[GGA-PBEsol] ferroelectric Pca21-phase ZrO₂ with uncompensated V_O (1.56% of O sites), pseudomorphic to the polar phase's (001) plane biaxially strained by -2%, adopting its own minimum-energy orientation, Zr₃₂O₆₃ cell (remark: not checked against measurements): energy relative to the polar Pca21 film = -21.1 meV per formula unit
[LAK on r2SCAN geometries] amorphous In-Ga-Zn oxide (In:Ga:Zn = 1:1:2), O atom (bonded to 3 In and 1 Zn; 2.66 Å from the defect) at an O vacancy holding one H (charge +1; as H on metal; the missing O was bonded to 1 In, 1 Ga and 2 Zn; nearest metals Ga at 1.8 Å, Zn at 2.2 Å, In at 2.5 Å, Zn at 2.9 Å and Ga at 3.2 Å) (remark: such values missed their lab check; a learned potential made the glass; the sign means little, as η is near 1): quadrupole coupling C_Q of ¹⁷O = 1.69 MHz
[r2SCAN on HSE06 geometries] monoclinic zirconia (P2₁/c, No. 14), Rh substituting for Zr, +1 charge state, S = 1, near-C1 symmetry: net spin on all the O atoms = 0.92 electrons, net spin on all the Rh atoms = 1.08 electrons, net spin on all the Zr atoms = 0.00 electrons
[r2SCAN molecular dynamics] H-terminated Si(110) (one H per surface Si) after addition of 2.4 HCl per nm², recoil ejection of H from the surface, 1.25 nm² slab at 0 K, outermost H with 1 bond to substrate Si, launched at 4.033 eV along the outward normal, single run: rise of the H (at 2.03 fs) = 0.53 Å, rise of the H (at 4.58 fs) = 1.05 Å, rise of the H (at 8.29 fs) = 1.55 Å, rise of the H (at 13.4 fs) = 2.02 Å
[rev-vdW-DF2] the sublimation 1/2 In2(C4H11OSi)2(CH2SiMe3)4(s) → InC12H33OSi3(g) (C4H11OSi has SMILES C[Si](C)(C)C[O-], CH2SiMe3 has SMILES C[Si](C)(C)[CH2-]), molecular crystal, space group P-1, 2 formula units per primitive cell, hypothetical packing copied from the Ga analogue (remark: this method missed its lab check on differences between like compounds; this functional's sublimation energies depend on the pseudopotentials): static sublimation energy (no vibrations) = 185.5 kJ/mol, sublimation enthalpy at 298 K = 180.6 kJ/mol
[LAK on r2SCAN geometries] In-Ga-Zn oxide (amorphous, 5:1:6 metal atomic ratio), O atom (bonded to 2 In and 2 Zn; 2.91 Å from the defect) at an O vacancy holding one H (charge -1; as H on metal; the missing O was bonded to 4 In; nearest metals In at 1.5 Å, In at 2.1 Å, In at 2.2 Å, In at 2.5 Å and Zn at 3.7 Å) (remark: such values missed their lab check; a learned potential made the glass; it may ionize in a larger cell; metals trap two of the electrons, and in HSE06 such forms are almost never as stable as charge +1): quadrupole coupling C_Q of ¹⁷O = -2.82 MHz
[r2SCAN+rVV10] ferroelectric o-phase (Pca21) HfO₂ (001) layer between two grounded Ti-terminated TiN (111) contacts, 8 cation planes thick, rock-salt TiN strained to fit the film, abrupt single-domain model, polarization counted from cubic fluorite, with 1/2 O added for each outermost cation at its top interface, polarized away from the top interface, planes counted from the interface that the polarization points away from (remark: not checked against measurements): mean cation Bader charge in cation plane 1 = 2.51 e, mean cation Bader charge in cation plane 2 = 2.65 e, mean cation Bader charge in cation plane 3 = 2.65 e, mean cation Bader charge in cation plane 4 = 2.65 e, mean cation Bader charge in cation plane 5 = 2.65 e, mean cation Bader charge in cation plane 6 = 2.65 e
[r²SCAN] polar orthorhombic (Pca21) Hf0.5Zr0.5O2 with Ce on 12.5% of the cation sites, (111) film at +2% biaxial strain, one quasi-random Hf14Zr14Ce4O64 cell, uniform polarization reversal with oxygen crossing the cation planes, through Pbcm (remark: the same calculation in r2SCAN+rVV10 missed its lab check; real films switch at far lower fields): intrinsic coercive field from the path's steepest slope (forward) = 15.4 MV/cm, intrinsic coercive field from the path's steepest slope (backward) = 15.7 MV/cm
[RPBE on rescaled rev-vdW-DF2 geometries] atomic Si on the N-terminated ε-TaN(10-11) surface, 1.2 Si atoms/nm², most stable site (remark: the same calculation in rev-vdW-DF2 missed its lab check on pure metals): adsorption energy (Si taken from solid Si, negative if exothermic) = -0.28 eV
[HSE06] ferroelectric orthorhombic hafnium oxide, pair made of a native O interstitial and Si substituting for Hf, charge +1, spin 1/2, about C1 symmetry, nucleus: O with 1 O at 1.31 Å and 2 Hf at 2.25 to 2.26 Å, 1.31 Å from the atom with the most spin (remark: the electron may be partly the host's own): isotropic ¹⁷O hyperfine coupling a = -25.3 MHz, axial ¹⁷O hyperfine coupling b (A∥ = a + 2b) = -54.2 MHz, quadrupole coupling eQVzz/h of ¹⁷O = -15.4 MHz, field-gradient asymmetry η = 0.74, net spin on the atom (in its Voronoi cell) = 0.293 electrons, net s spin on the atom (in its PAW sphere) = 0.005 electrons
[PBEsol on HSE06 geometries] wurtzite AlN (P63mc), Cd on Al's site, charge 0, spin 1/2, about C3v symmetry, nucleus: N with 4 Al at 1.89 Å, 2.87 Å from the atom with the most spin, mean of 3 alike: isotropic ¹⁴N hyperfine coupling a = 1.81 MHz, axial ¹⁴N hyperfine coupling b (A∥ = a + 2b) = 2.50 MHz, quadrupole coupling eQVzz/h of ¹⁴N = 0.20 MHz, net spin on the atom (in its Voronoi cell) = 0.047 electrons
[r²SCAN] In-Ga-Zn oxide (amorphous, 1:1:4 metal atomic ratio), O atom (bonded to 1 In and 3 Zn; to 1 In and 2 Zn without the defect; 2.78 Å from the defect) at interstitial H (charge -1; as a hydroxyl; nearest metals Ga at 2.5 Å, Zn at 2.6 Å, Zn at 2.6 Å, Zn at 2.9 Å and Ga at 2.9 Å) (remark: such values missed their lab check; a learned potential made the glass; it may ionize in a larger cell; metals trap two of the electrons, and in HSE06 such forms are almost never as stable as charge +1): quadrupole coupling C_Q of ¹⁷O = -1.90 MHz, field-gradient asymmetry η = 0.81
[r2SCAN on HSE06 geometries] 4H-silicon carbide (P6₃mc, No. 186), pair made of Ti substituting for Si and O substituting for C, 4H polytype, charge +1, spin 1/2, on the hexagonal site of C and the quasi-cubic site of Si, about Cs symmetry, nucleus: Si with 3 C at 1.83 to 1.86 Å and 1 O at 1.92 Å, 3.04 Å from the atom with the most spin (remark: the isotropic part lacks core polarization): isotropic ²⁹Si hyperfine coupling a = -9.71 MHz, axial ²⁹Si hyperfine coupling b (A∥ = a + 2b) = 0.26 MHz
[r²SCAN] amorphous In-Ga mixed oxide with a molar In-to-Ga ratio of 1:2, Ga atom (bonded to 4 O at 1.79 to 1.89 Å), melt-quench model no. 7, without defects (remark: such values missed their lab check; a learned potential made the glass): quadrupole coupling C_Q of ⁷¹Ga = -15.1 MHz, field-gradient asymmetry η = 0.87
[PBEsol on rescaled r2SCAN geometries] tetragonal TaP (tantalum phosphide) (I4₁md, No. 109), freestanding 1.14-nm-thick (001)-oriented thin film, 8 atomic planes, different top and bottom terminations (top: Ta), ordered array of 9 N adatoms per nm² on the upper surface (remark: this method missed its lab check on elements' work functions): work function (mean of the top and bottom faces) = 6.19 eV
[PBEsol ΔSCF on r2SCAN+rVV10 geometries] bare Cu(111) surface, N atom (bonded to 2 C and Mo, and to Cu of the surface; one of 2 alike) of intact adsorbed Mo(NtBu)2(NMe2)2, 0.67 nm⁻² coverage (remark: not checked against measurements): core-level N 1s binding-energy shift (relative to N bonded to 2 C and Mo in gaseous Mo(NtBu)2(NMe2)2, after adding the adsorbate-free surface's work function) = 0.43 eV
[PBEsol on HSE06 geometries] SiO2 on the polar faces of Al0.25Ga0.75N, Ga dangling bond (backed by three N) with added F (charge 0; at the interface at the metal face (0001) of Al0.25Ga0.75N; nearest its centre are F at 1.6 Å, Ga at 1.6 Å and O at 1.8 Å) in a stack (remark: atoms' shifts narrowly missed their lab check; one small model of the interface; the passivant doesn't stay bonded at the defect; the defect has rebonded away from its first site): initial-state Ga 2p binding-energy shift caused by the defect (one atom 2.9 Å from the defect's centre) = -0.11 eV, initial-state N 1s binding-energy shift caused by the defect (one atom 2.9 Å from the defect's centre) = -0.47 eV, initial-state N 1s binding-energy shift caused by the defect (one atom 3.4 Å from the defect's centre) = 0.26 eV, initial-state O 1s binding-energy shift caused by the defect (one atom 3.5 Å from the defect's centre) = -0.09 eV, initial-state Ga 2p binding-energy shift caused by the defect (one atom 3.6 Å from the defect's centre) = -0.21 eV, initial-state N 1s binding-energy shift caused by the defect (one atom 3.6 Å from the defect's centre) = -0.36 eV
[GGA-PBEsol] 4-atom cobalt cluster adsorbed on the α-cristobalite SiO₂(101) surface bearing 2.4 trimethylsiloxy and 2.4 OH groups per nm², unreacted with the surface (remark: the same calculation in r2SCAN+rVV10 missed its lab check; may include a change of the surface itself; an atom lies within the surface; rests on an intact structure that is metastable against reacting with the surface; the flat form isn't level): energy of the heaped or upright form less the flat-lying form = -1.23 eV
[all-electron r2SCAN ΔSCF on r2SCAN+rVV10 geometries] gaseous hexacarbonylchromium (Cr(CO)6), O atom (bonded to C; one of 6 alike), isolated molecular species: core-level O 1s binding-energy shift (relative to O bonded to 2 H in gaseous H2O) = -0.02 eV
[r2SCAN-D4//ωB97X-D3(BJ)] gas-phase ion-pair formation e⁻ + Pt(MeCp)HMe2 → PtHMe2⁺ + MeCp⁻ + e⁻ (remark: not checked against measurements): thermochemical threshold energy at 0 K = 8.53 eV
[r2SCAN-D4//ωB97X-D3(BJ)] gas-phase abstraction Ru(C6H6)(chd) + F → Ru(cyclo[CH2CHCHCHCHCH])(C6H6) + HF, chd: 1,3-cyclohexadiene (remark: the same calculation in ωB97M-V missed its lab check on transition metals' reaction enthalpies): reaction enthalpy at 298 K = -211.3 kJ/mol
[rev-vdW-DF2] bare amorphous InGaZnO4, band of the rock of CH3 bonded to Al (the 2nd highest in wavenumber of 4 such; one mode per cell) at the reacting site before the step AlMe2* → AlMe* + Me* (earlier: AlMe3 monomer dissociates at its bond to Me), 1.2 nm² cell (remark: not checked against measurements; one small patch, and a learned potential made the glass): infrared intensity (per cell, field normal to the surface) = 18 km/mol
[RPBE//r2SCAN+rVV10] Ru(10-10) with a terrace Cl coverage of 1.1 nm⁻², etch step *RuCl3 + *Cl → RuCl4(g) (the Ru is an adatom, and takes Cl from the terrace), lateral cell area of 0.92 nm² (remark: not checked against measurements; its electronic state is in doubt; r2SCAN+rVV10's magnetism here may be an artefact): activation barrier = 0.54 eV, reverse barrier (from the adsorbed products) = -0.02 eV
[RPBE//rev-vdW-DF2] the reaction CH2OH* → HCHO* + H* on Ir(100): activation barrier from the adsorbed reactant = 0.62 eV